First-principles data

| formula | space group | case | method | remark | magnetic moment per atom [μB per atom] |
|---|---|---|---|---|---|
| monoclinic PtNi₂Ag₃O₆(010) | C2/m | 9.0 Å thin film | r²SCAN | - | 0.25 |
| orthorhombic Ti₂VO₄(100) | Fdd2 | 7.1 Å thin film | r²SCAN | doubtful | 0.33 |
| hexagonal UHg₂(101̄0) | P6/mmm | 17.6 Å thin film | LDA | - | 1.03 |
| Cs2SrMnBr6 | P-3m1 | (10-10) surface, 20.0 Å film | HISS | - | 0.50 |